Calculated properties

Within r²SCANh, Zn15Ti16SnO48 (R3) is found to have an energy of formation of -2.64 eV per atom.
Within r2SCAN, the (100) surface of HfTi2C (Cmmm) is found to have a surface energy of 1.98 J/m².
Within r²SCAN+rVV10, ScInSn (Cmcm, No. 63) is found to have a net moment of 0.00 μB per atom.
A neutral C vacancy in HfTi2C3 (P-3m1) (C-rich) was studied in r2SCAN, where its defect formation energy equals 0.88 eV.